Calculated properties

When a pair made of Al at the Hf position and F at the O position in hafnium zirconate (HfZrO₄) [Pc] (an ordered alloy, in its lowest form at each charge) is calculated with r²SCAN (remark: not checked against measurements), the minimum principal component of the elastic dipole tensor for q = 0 (positive = expansive) is -6.5 eV, the intermediate principal elastic dipole component, charge 0 (sign convention: positive = expansive) is -3.5 eV and the highest principal component of the elastic dipole tensor, P_max (charge state 0, positive for expansion of the host) is 2.8 eV. When Si₃H₈* → SiH₃SiHSiH₃* + H* on Si-terminated TiSi(210) (b < c < a) is calculated with harmonic transition-state theory on r2SCAN+rVV10//rev-vdW-DF2 (remark: the same calculation in rev-vdW-DF2 missed its lab check on barriers; it probably has a faster way to split), the log10 k_b (s⁻¹ per site, unit coverages) at 300 °C is 6.9 and the log10 of the reactive sticking probability at 300 °C is 0.0.